Computed values

crystal, case, functional, remark, result
interstitial H in amorphous In-Ga-Zn oxide (In:Ga:Zn = 3:1:2), 168-atom sample no. 6, r²SCAN, a learned potential made the glass; not checked against measurements; the RPA puts such levels lower in energy, "depth of the (+1/-1) level below the conduction band edge with each charge state at its most stable site and only the hydride counted at -1 -1.24 eV; trap depth below EC of the (+1/-1) level, with the energetically preferred site taken for each charge -1.20 eV"
"amorphous mixed oxide of indium, gallium and zinc in the atomic proportions 10:1:1", "11 O atoms (those within 4 Å of the defect) at an O vacancy holding one H (charge -1; as H on metal; the missing O was bonded to 3 In; nearest metals In at 2.1 Å, In at 2.1 Å, In at 3.1 Å, In at 3.6 Å and Ga at 3.7 Å)", r²SCAN, "not checked against measurements; a learned potential made the glass; it may ionize in a larger cell; metals trap two of the electrons, and in HSE06 such forms are almost never as stable as charge +1; includes a lasting rearrangement of the glass; without the cell's charged background, about 0.2 eV higher per unit of positive charge", "mean O 1s ΔBE (initial state, same atoms, defective minus defect-free) -0.07 eV"
α-quartz SiO₂, "(Hf_Si–Hᵢ) defect complex, charge 0, spin 1/2, about C1 symmetry, nucleus: O with 1 Si at 1.60 Å and 1 Hf at 1.93 Å, 2.43 Å from the atom with the most spin", HSE06, this charge is never the stable one, isotropic part of the ¹⁷O hyperfine tensor -9.58 MHz; b(¹⁷O) in A∥ = a + 2b -6.98 MHz; ¹⁷O quadrupole coupling constant -2.82 MHz; η 0.22; spin-up minus spin-down electron count in the atom's Voronoi cell 0.036 electrons; l = 0 projected spin population in the atom's PAW sphere 0.001 electrons
gas-phase dissociative ionization e⁻ + InH2(OMe) → InH2⁺ + OCH3 + 2 e⁻, -, r2SCAN-D4//ωB97X-D3(BJ), not checked against measurements, thermochemical threshold Eth(0 K) 9.91 eV
reaction Ti(N(CH3)2)2Cl2(g) + 11/6 [AlCl3]2(g) + 9/2 H2(g) → Al3Ti(s) + 2/3 AlCl3(g) + 2 CH3NCH2(g) + 11 HCl(g), -, rev-vdW-DF2, "this method missed its lab check, putting depositions too far uphill", "ΔEel for the reaction 15.88 eV; ΔG_rxn (200 °C, each gas at 1 bar) 11.15 eV; ΔG_rxn (300 °C, each gas at 1 bar) 10.24 eV; ΔG_rxn (400 °C, each gas at 1 bar) 9.35 eV"
surface reaction NH₂_ads + O_ads → NH_ads + OH_ads on Si-terminated NiSi₂(111), -, optB88-vdW//rev-vdW-DF2, not checked against measurements, ΔE_rxn (species adsorbed separately) 0.12 eV
pristine W(110), "reaction Ru(PhEt)(Et-chd) → Ru(PhEt)* + Et-chd* (Ru(PhEt)(Et-chd) = (1-ethyl-1,4-cyclohexadiene)(ethylbenzene)ruthenium), 1.13 nm² periodic slab model", rev-vdW-DF2//r2SCAN+rVV10, "r2SCAN+rVV10 missed its lab check on barriers; crowded by its periodic images; from a constrained structure, not a true saddle; the adsorbed molecule has a nearly broken bond", energy barrier with respect to the adsorbed state 0.76 eV
"Mo(CO)₆(ads) on a-InGaZnO₄, OH site density 6.9 /nm²", "not dissociated, surface concentration 0.86E14 cm-2", rev-vdW-DF2//r2SCAN+rVV10, "not checked against measurements; one small patch, and a learned potential made the glass; the surface is metastable, as it has a lower form", adsorption energy (negative if bound) -0.56 eV
Si, "Tiᵢ, charge +1, spin 3/2, about Td symmetry, nucleus: Si with 4 Si at 2.35 to 2.36 Å, 5.95 Å from the atom with the most spin, mean of 12 alike", r2SCAN on HSE06 geometries, -, spin-up minus spin-down electron count in the atom's Voronoi cell 0.005 electrons
O at the asymmetric 35.4° grain boundary (1 -4 1)/(-11 -4 5) (Σ27) in L12 Al3Sc, "lowest-energy solute arrangement identified, 1.88 per nm²", LAK + Landauer transport, the same calculation in r2SCAN missed its lab check on pure metals' clean boundaries, solute-induced increase in specific grain boundary resistance 0.33 fΩ m²; RA product 2.12 fΩ m²; mean electron reflection probability for incidence from the (1 -4 1) grain 55.2 %; mean electron reflection probability for incidence from the (-11 -4 5) grain 54.1 %; G/A (Landauer) 0.2582 ×10¹⁵ S/m²
a free-standing (001) film of 7 cation layers cut from polar orthorhombic (Pca21) HfO2, "polar axis c, bare, faces named by its polarization as cut", LDA on r2SCAN+rVV10 geometries, not checked against measurements, bulk energy of the parent phase with respect to monoclinic P21/c bulk 48.6 meV per cation
individual Ni atom on a free-standing 1H-MoSe₂ monolayer in which O occupies one Se site of the upper Se plane, transition-state structure for through-plane migration across the sheet, r2SCAN+rVV10, the path crosses beside the opening, height above the mid-plane of the sheet -1.79 Å; QB(Ni) 0.06 e; atomic moment of nickel by Hirshfeld analysis 0.00 Bohr magnetons; total spin magnetic moment 0 Bohr magnetons; shortest Ni–Se interatomic distance 2.16 Å; shortest Ni–Mo interatomic distance 2.18 Å
the reaction POF3* → PF2O* + F* on Rh(211), -, harmonic transition-state theory on optB88-vdW//rev-vdW-DF2, the same calculation in rev-vdW-DF2 missed its lab check on barriers, "lg(k_fwd/s⁻¹) at 200 °C 11.3; lg(k_fwd/s⁻¹) at 300 °C 11.6; lg(k_fwd/s⁻¹) at 400 °C 11.8; log10 of the reverse rate coefficient in s⁻¹ per surface site at 300 °C, for unit coverages of the reacting species 2.0; reactive sticking coefficient at 300 °C (log10) 0.0"
elementary step CH₂CHC(C)O* + O* → CHCHC(C)O* + OH* on Mo(321), -, RPBE//rev-vdW-DF2, not checked against measurements, ΔE_rxn (species adsorbed separately) 0.43 eV
CH2C(CH2)NCCH2 adsorbed on Al-terminated θ-CuAl2(001), -, rev-vdW-DF2, this method missed its lab check; the surface itself rearranges, "formation energy relative to CH₄(g), NH₃(g) and H₂(g) 4.63 eV"
crystalline InGaZnO₄ (R3m) at a substitutional Lu doping level of 3.1×10²¹/cm³ (Zn-site fraction 25%), "crystalline, separate Ga and Zn layers, periodic dopants (q = 0), undoped r2SCAN cell, w/o SOC", LAK on r2SCAN geometries, the same calculation in HSE06 missed its lab check, "theoretical electron-induced band gap change in the pristine host (jellium model, equal carrier density) 0.034 eV; blue shift of the absorption edge of the undoped host at the same electron concentration in jellium 2.003 eV; electron effective mass from the plasma frequency (undoped host in jellium, same n) 0.644 m_0; unscreened plasma frequency of the undoped host with the same number of electrons in a jellium background 2.56 eV"